First-principles data

Calculations on orthorhombic Au₂CuSi in Imm2, No. 44 with r2SCAN yield an average QTAIM atomic volume of Au of 20.6 Å3, an average QTAIM atomic volume of Cu of 12.1 Å3 and an average QTAIM atomic volume of Si of 13.1 Å3.